Computed values

a-InGaZnO₄ (cooling rate 270 K/ps), O atom (of a hydroxyl; neighbours Zn at 2.15 Å (which has 3 O), In at 2.18 Å (6 O), In at 2.37 Å (5 O); H at 0.977 Å; 0.98 Å from the defect) at interstitial H (charge -1; as a hydroxyl; nearest metals Ga at 2.4 Å, In at 2.5 Å, Zn at 2.5 Å, In at 2.8 Å and In at 2.8 Å) | DFT (r2SCAN) (remark: such values missed their lab check; a learned potential made the glass; metals trap two of the electrons, and in HSE06 such forms are almost never as stable as charge +1; includes a lasting rearrangement of the glass; the sign means little, as η is near 1) | ¹⁷O quadrupole coupling C_Q (eQV_zz/h): 4.36 MHz | quadrupole asymmetry parameter η: 0.96
amorphous In-Ga-Zn oxide (In:Ga:Zn = 10:1:1), O atom (bonded to 3 In and 1 Zn at 1.89 to 2.27 Å), defect-free, quenched sample 3 | DFT (r2SCAN) (remark: such values missed their lab check; a learned potential made the glass) | ¹⁷O quadrupole coupling C_Q (eQV_zz/h): 1.16 MHz | quadrupole asymmetry parameter η: 0.64
amorphous mixed oxide of indium, gallium and zinc in the atomic proportions 1:1:2, O atom (bonded to 2 In, 1 Ga and 1 Zn; 3.99 Å from the defect) at an O vacancy (charge 0; the missing O was bonded to 3 In and 1 Zn; nearest metals In at 1.8 Å, Zn at 1.8 Å, In at 2.2 Å, In at 2.9 Å and Zn at 3.7 Å) | DFT (r2SCAN) (remark: such values missed their lab check; a learned potential made the glass) | ¹⁷O quadrupole coupling C_Q (eQV_zz/h): -3.00 MHz | quadrupole asymmetry parameter η: 0.75
non-crystalline In₂O₃, O atom (bonded to 4 In; 3.39 Å from the defect) at interstitial H (charge +1; as a hydroxyl; nearest metals In at 2.5 Å, In at 2.5 Å, In at 2.6 Å, In at 2.7 Å and In at 2.8 Å) | LAK on r²SCAN geometries (remark: such values missed their lab check; a learned potential made the glass) | ¹⁷O quadrupole coupling C_Q (eQV_zz/h): -1.97 MHz
amorphous Ga-Zn oxide (Ga:Zn = 1:1), O atom (bonded to 2 Ga and 1 Zn; 3.51 Å from the defect) at interstitial H (charge +1; as a hydroxyl; nearest metals Zn at 2.3 Å, Zn at 2.4 Å, Zn at 2.5 Å, Zn at 2.8 Å and Zn at 3.2 Å) | HSE06 on r²SCAN geometries (remark: such values missed their lab check; a learned potential made the glass) | ¹⁷O quadrupole coupling C_Q (eQV_zz/h): 5.82 MHz